First-principles data

PBEsol on r2SCAN+rVV10 geometries run on shorted metal-ferroelectric-metal structure of Pca2_1 Hf0.5Zr0.5O2(001) with W(110) as top and bottom electrodes, 8 cation planes thick, ordered alloy, bcc W strained to fit the film, abrupt single-domain model, polarization counted from cubic fluorite, with Ta in place of all the outermost cations and 1/2 O added for each outermost cation at its top interface, polarized toward the top interface (remark: the same calculation in HSE06 missed its lab check) finished: electron barrier (interface that the polarization points away from) = 1.31 eV, electron barrier (interface that the polarization points toward) = 1.00 eV, hole barrier (interface that the polarization points away from) = 2.73 eV, hole barrier (interface that the polarization points toward) = 3.04 eV